Calculated properties

PBEsol run on SrInClBr2 (space group P21/m), (010) surface, 9.4 Å film finished: electron affinity χ = 2.43 eV
HSEsol+SOC run on Hf2 Pt3 S7 Se3 (space group Cm, no. 8), 2D form, 2L finished: theoretical band gap = 1.33 eV
HSE06 run on NbMo4, (010) film, about 9 Å thick ({110} on the underlying cubic axes) finished: work function = 4.60 eV
mBEEF run on Bi1 Br1 O2 Sr1 (space group P21/m, no. 11), (110) surface, film 10.8 angstroms in thickness (remark: doubtful: it includes the strain energy of another functional's geometry) finished: surface energy = 0.39 J m-2
r2SCAN run on Al1 As4 Ga3 In2 Sb2 (space group P1, no. 1) finished: atomic volume = 26.5 Å3/atom
PBEsol run on Pb4SnS3Se2 (space group Cm) finished: G_VRH = 30.67 GPa, E_VRH = 77.15 GPa, ν_VRH = 0.258, v_L (polycrystal) = 3.524 km s⁻¹, S-wave velocity of the polycrystalline material = 2.013 km s⁻¹, Debye temperature from elastic constants = 223.7 K
r2SCAN run on Cu5 Si1 (space group Cm, no. 8), neutral copper vacancy (site 1 of 5), 36-site supercell, μ_Cu at the Cu-rich limit finished: formation enthalpy = 0.68 eV
TM run on Cu3AgN4C4O4 (space group P-1) finished: electron band mass = 0.74 mₑ
r2SCAN run on ZrGa2Al (space group I-4m2), neutral Ga-on-Al antisite, 36-atom cell finished: electronic DOS in a window of about ±0.4 eV centered on the Fermi energy = 0.283 states/eV per atom
HSE06 run on Hf2 Pd4 Si4 Zr1 (space group Immm, no. 71) finished: theoretical band gap = 0.00 eV
r2SCAN run on B1 Ni6 Si2 (space group P31m, no. 157), neutral nickel vacancy (12-fold site), 27-atom supercell, elemental reference states finished: formation enthalpy = 1.51 eV
HSE06 run on MgW2O6 (space group Pmn21), Sr substituting for Mg, 1 in 4 finished: electronic DOS in a window of about ±0.4 eV centered on the Fermi energy = 0.226 states/eV per atom
HSE03 run on fcc Ir (space group Fm-3m), Cr substituting for Ir, 1 in 27 finished: electronic DOS in a window of about ±0.4 eV centered on the Fermi energy = 0.657 states/eV per atom
PBEsol run on Ba2 Pd1 Pt1 (space group P21/m, no. 11), (100) surface, film 11.4 angstroms in thickness finished: surface energy = 0.64 J m-2
r2SCAN run on Ru3 Ta1 (space group P63/mmc, no. 194) finished: electronic DOS in a window of about ±0.2 eV centered on the Fermi energy = 1.135 states/eV per atom
BLYP run on β-MgMoO4, nickel replacing molybdenum (site 2 of 2), site fraction 1/4 (remark: doubtful: it includes the strain energy of another functional's geometry) finished: ΔE_sub = 9.56 eV
HSE06 run on Cd1 Hg4 Se3 Te2 (space group Imm2, no. 44), (100) surface, film 8.9 angstroms in thickness finished: theoretical E_g^dir = 1.285 eV
r2SCAN run on Na1 Rh1 S2 (space group R-3m, no. 166), neutral rhodium antisite on the sulfur site, periodic cell with 28 atoms finished: average outward displacement of the defect's nearest neighbors = 0.036 Å, largest atomic shift in the host crystal = 0.107 Å
PET-OMat-S (machine-learned potential) run on Ga1 Ni1 Rh2 Sc4 (space group R-3m, no. 166) finished: atomic volume = 17.2 Å3/atom
PBEsol run on γ-Ba4Ta2O9 (space group P63/m, no. 176), rhenium replacing tantalum, site fraction 1/4 finished: net spin magnetic moment per cell = 2 μB, largest local spin magnetic moment μ_spin = 0.850 μB
PBEsol run on Al1 Pd2 Zr3 (space group P4/mmm, no. 123) finished: lattice constant a = 2.994 Å, c-axis length = 12.02 Å, density ρ = 7.916 g cm⁻³, avg. NN distance r_NN = 2.903 Å, shortest interatomic distance = 2.888 Å
LDA run on N2 O1 Ti2 (space group Cmc21, no. 36), (010) surface, film 9.0 angstroms in thickness finished: ionisation energy = 5.09 eV
r2SCAN+SOC run on Al2 Pd7 Sr3 (space group R-3m, no. 166) finished: electronic DOS in a window of about ±0.4 eV centered on the Fermi energy = 0.370 states/eV per atom
r2SCAN run on Ag2 Al8 Cu3 (space group Cmmm, no. 65) finished: electronic DOS in a window of about ±0.4 eV centered on the Fermi energy = 0.241 states/eV per atom
mTASK run on 1T-SiTe2, selenium replacing silicon, Se doping level: 25% finished: electronic DOS in a window of about ±0.4 eV centered on the Fermi energy = 0.208 states/eV per atom
r2SCAN run on Co1 Ru2 (space group P-6m2, no. 187), (11-20) surface, film 6.6 angstroms in thickness finished: electronic DOS in a window of about ±0.2 eV centered on the Fermi energy = 1.038 states/eV per atom, spin polarization ratio near the Fermi energy = 1.86 %, largest local spin magnetic moment μ_spin = 2.133 μB
r2SCAN run on As1 Mn1 Pd1 Pt4 (space group P4/mmm, no. 123) finished: electronic DOS in a window of about ±0.4 eV centered on the Fermi energy = 0.372 states/eV per atom, spin polarization ratio near the Fermi energy = 22.62 %, largest local spin magnetic moment μ_spin = 4.284 μB
HSE12s run on NbPdSi (space group P-62m), (10-10) surface, 3.7 Å film (remark: doubtful: it includes the strain energy of another functional's geometry) finished: surface energy = 2.13 J m-2
SevenNet-l3i5 (machine-learned potential) run on Al2 Cu2 Zn1 (space group Pmmn, no. 59) finished: bulk elastic modulus = 105 GPa
SOGGA run on Cu3 Ni1 Si4 Zr2 (space group P-4m2, no. 115), silver replacing copper (site 1 of 3), site fraction 1/12 (remark: doubtful: it includes the strain energy of another functional's geometry) finished: ΔE_sub = 1.21 eV
r2SCAN run on Ca1 F6 Na1 Y1 (space group P3, no. 143), neutral fluorine self-interstitial, periodic cell with 27 atoms finished: net spin magnetic moment per cell = 1 μB, largest local spin magnetic moment μ_spin = 0.523 μB
PBEsol run on Al2 Ti1 (space group Cmmm, no. 65), antimony replacing aluminum (site 1 of 3), site fraction 1/24 finished: ΔE_sub = 0.85 eV